amorphous silicon oxycarbide with 9% C and no H (modelled as Si42C10O64), reaction Si-C + CH3OH → Si-OCH3 + H-C of one molecule with one Si-C bond, at one 2.05 Å bond picked for a low transition state, with the attacked Si bonded to 2 O and 2 C, and the leaving C to 4 Si at angles of 100°, 101° and 113° to the bond
functional: r2SCAN+rVV10
remark: the glass is a bond-switching model
ZPE(pre-reaction complex) − ZPE(free molecule) − ZPE(empty glass): 0.02 eV
ZPE correction to the barrier measured from the separated reactants (free gas and empty glass): 0.04 eV
ZPE correction to ΔE_rxn (relative to the separated gas molecule and glass): 0.10 eV

Zr at the coincidence-site interface formed by joining Mo(110) to Ru(0001), substituting on the most open Mo site, one solute atom per 1.05 nm², matched at 15:16 surface cells, rotated by 24.7°, Ru strained by 3% and 0.9%
functional: DFT (r2SCAN)
remark: not checked against measurements; an idealized interface, with no sites tried inside the Ru
ΔE_seg (bulk Mo substitutional reference, negative = exothermic segregation): -0.38 eV